[HSE06 on r2SCAN+rVV10 geometries] Hf0.25Zr0.75O2 in the tetragonal P42/nmc phase with 6.25% cerium substitution on the cation sublattice, zero external stress, random alloy modelled by one Zr23Hf7Ce2O64 SQS (remark: not checked against measurements): calculated band-gap energy (counting any defect levels) = 4.28 eV
[RPBE//r2SCAN+rVV10] SrF2(111), reaction Sr* + 2 F* + Sn(acac)2(g) → Sr vacancy + SrF(acac)(g) + SnF(acac)(g) at a top Sr atom (originally bonded to 7 F), 1.29 nm² cell (remark: r2SCAN+rVV10 missed its lab check on which materials etch): total reaction energy per atom removed = 4.12 eV
[PBEsol on HSE06 geometries] A-La2O3, V_La–N_O pair, charge +1, spin 1/2, on the O site with 4 La at a mean 2.39 Å, about C1 symmetry, nucleus: La with 7 O at 2.35 to 2.61 Å and 1 N at 2.96 Å, 2.96 Å from the atom with the most spin: net unpaired spin inside the atomic Voronoi polyhedron = 0.010 electrons
[RPBE ΔSCF on r2SCAN+rVV10 geometries] Ir(111) with one fcc-bound O atom per four top-layer Ir atoms (2×2 periodicity), surface Ir atom (bonded to 9 Ir, and to O of the adsorbate; 1.2 Å below the adsorbate-free surface's top heavy atom) beside intact adsorbed acetone, surface coverage 0.98 nm⁻²: binding energy of the Ir 4f7/2 photoemission line (zero at the Fermi level, calibrated using one measured line) = 60.52 eV, XPS chemical shift of Ir 4f7/2 from the substrate component = -0.29 eV
[rev-vdW-DF2] Rh(111) surface reaction cyclo[CH(O)CH2CH2CHCHCH]* → 1,3-cyclohexadiene* + O*, chd: 1,3-cyclohexadiene (remark: this method missed its lab check): ETS − EIS, with the adsorbed reactant as initial state = 0.70 eV
[RPBE//r2SCAN+rVV10] mixed OH- and H-terminated Si(100)-(2×1), one of each on every dimer, OH all on one side of the dimer row, reaction O-H* + O-Hf(NEtMe)3* → (O)2Hf(NEtMe)2* + HNEtMe (later ligand exchange; following O-H* + Hf(NEtMe)4 → O-Hf(NEtMe)3* + HNEtMe; the grafted Hf is bonded to one O of the surface), 1.18 nm² slab cell (remark: r2SCAN+rVV10 missed its lab check on barriers; may be largely strain): Ea = 0.32 eV, ΔE‡_rev (adsorbed products) = 1.05 eV, ΔE‡_overall, largest rise from any state to a subsequent one, desorption step included = 0.32 eV
[r2SCAN] amorphous InGaZnO_x (In/Ga/Zn molar ratio 4/1/1), Zn atom (bonded to 4 O; 3.74 Å from the defect) at an O vacancy (charge +2; the missing O was bonded to 1 In, 1 Ga and 2 Zn; nearest metals In at 2.3 Å, Zn at 2.4 Å, Zn at 2.5 Å, Ga at 3.1 Å and Zn at 3.2 Å) (remark: such values missed their lab check; a learned potential made the glass; includes a lasting rearrangement of the glass): C_Q(⁶⁷Zn) = 29.0 MHz, asymmetry ηQ of the quadrupole coupling tensor = 0.59
[ωB97X-D3(BJ)] gaseous CrO2Cl, name: chlorodioxochromium: harmonic frequency 1 of 6 (lowest to highest) = 54 cm⁻¹, harmonic frequency 2 of 6 (lowest to highest) = 187 cm⁻¹, harmonic frequency 3 of 6 (lowest to highest) = 339 cm⁻¹, harmonic frequency 4 of 6 (lowest to highest) = 512 cm⁻¹, harmonic frequency 5 of 6 (lowest to highest) = 1093 cm⁻¹, harmonic frequency 6 of 6 (lowest to highest) = 1104 cm⁻¹
[CCSD(T)//ωB97X-D3(BJ)] gaseous Et2O, name: diethyl ether: vertical ionisation energy (VIE) = 9.86 eV, AIE = 9.56 eV
[ωB97M-V/SMD//B3LYP-D4] reaction Ti(OH)3-OTi(OH)3 + HO2⁻ (aq, Ti-O cleavage, anion O-O bond kept, TiO2 cluster model), explicit solvation by 3 further H2O, 1 mol dm⁻³ etchant, mechanism in which the metal first coordinates the new ligand (remark: this method missed its lab check; includes the metal's uptake of water; the metal may hold too few waters; forms with a further bridge, which can be much lower, were left out): relative Gibbs energy of IM3 (bond unbroken, new non-aqua ligand on the metal center, separated reactants = 0, 25 °C) = -70.6 kJ/mol, relative Gibbs energy of TS4 (hydrogen transfer, 25 °C, separated reactants taken as zero) = -31.4 kJ/mol, Gibbs energy of the fourth intermediate relative to the separated reactants (with the bond whole and a new group other than water on the metal, 25 °C) = -55.0 kJ/mol, relative free energy ΔG of the Ti–O bond-breaking transition state TS5 at 25 °C (separated reactants taken as zero) = -24.4 kJ/mol, Gibbs energy ΔG of the post-reactive complex relative to the reactants at infinite separation (25 °C) = -43.8 kJ/mol
[r2SCAN] ordered Ge0.25Si0.75 (space group P-4m2, tetragonal), F_Ge, atomically ordered alloy: F–Si nearest-neighbour bond length for charge +1 = 1.73 Å, off-center distance of the F dopant, charge state +1 = 1.17 Å, F–Si nearest-neighbour bond length for charge 0 = 1.66 Å, off-center distance of the F dopant, charge state 0 = 1.10 Å
[r2SCAN] NTi (space group Fm-3m, cubic), Fe diffusion via vacancies, substitutional on the N site, paired with a N vacancy, chemical potentials limited by the elemental phases or spontaneous vacancy formation, competing compounds neglected (remark: this method missed its lab check; diffusion in real samples may be far faster): Q with thermal equilibrium vacancies (Ti-rich limit) = 2.46 eV, Q with thermal equilibrium vacancies (N-rich limit) = 4.68 eV
[RPBE//r2SCAN+rVV10] hydroxylated α-cristobalite SiO2(101) with 4.9 single silanols per nm², reaction O-SiMe3* + O3 → O-SiMe2(CH2-OOOH)* (oxidant's insertion; following O-H* + SiMe3(NMe2) → O-SiMe3* + HNMe2; the grafted Si is bonded to one O of the surface), 1.63 nm² slab cell (remark: not checked against measurements): adsorption energy before reaction, E(adsorbed) − E(separated) = 0.12 eV, energy of the product relative to the separated reactants = -1.27 eV, energy change from the separated reactants to the product, at the best site located = -1.28 eV
[r2SCAN + T-matrix and Boltzmann transport] AsGa, Cd_Ga, -1 charge state, 1 × 10²⁰ defects per cm³, excluding phonon scattering by free carriers (remark: this method missed its lab check on dopants that give free carriers): average mass-only phonon-defect scattering rate at 0.5 THz = 0.0043 ns⁻¹, average mass-only phonon-defect scattering rate at 1 THz = 0.094 ns⁻¹, average mass-only phonon-defect scattering rate at 1.5 THz = 0.98 ns⁻¹, average mass-only phonon-defect scattering rate at 2 THz = 10 ns⁻¹, average mass-only phonon-defect scattering rate at 3 THz = 8.5 ns⁻¹, average mass-only phonon-defect scattering rate at 4 THz = 1.8 ns⁻¹
[CCSD(T)//ωB97X-D3(BJ)] dissociative ionization of gas-phase CCl3Br by electron impact to give CCl2Br⁺ + Cl + 2e⁻: thermodynamic threshold (T = 0 K) = 10.88 eV
[DD-r2SCAN] wurtzite BeO, V_Be, most stable configuration of each charge state (remark: not checked against measurements): minimum eigenvalue of the elastic dipole tensor P(q = -2), electron chemical potential at the VBM (positive for a defect that expands the host) = -1.3 eV, intermediate principal component of the defect elastic dipole in charge state -2, Fermi energy at the valence-band maximum, positive for a defect that expands the host = 12.4 eV, maximum eigenvalue of the elastic dipole tensor Pij for q = -2 and EF = E_VBM (positive = expansive) = 12.4 eV